[HSE06 ΔSCF on r2SCAN geometries] amorphous In-Zn oxide (In:Zn = 1:3), O atom (of those within 4 Å) whose 1s level changes most at an O vacancy holding one H (charge +1) (remark: not checked against measurements; a learned potential made the glass; some sites aren't minima in HSE06; some sites include a lasting rearrangement of the glass): 1σ of the O 1s CLS (N = 21 sites) = 0.33 eV
[r2SCAN ΔSCF] a-InGaZnO (In:Ga:Zn = 5:1:3), O atom (of those within 4 Å) whose 1s level changes most at an O vacancy holding one H (charge +1) (remark: not checked against measurements; a learned potential made the glass; some sites aren't minima in HSE06; some sites include a lasting rearrangement of the glass): 1σ of the O 1s CLS (N = 18 sites) = 0.37 eV